AlSb [F-43m], Au on Al's site; r2SCAN+rVV10; net atomic charge of Au from Bader analysis, defect charge state 0: -0.52 e; net atomic charge of Au from Bader analysis, defect charge state -1: -0.57 e; net atomic charge of Au from Bader analysis, defect charge state -2: -0.60 e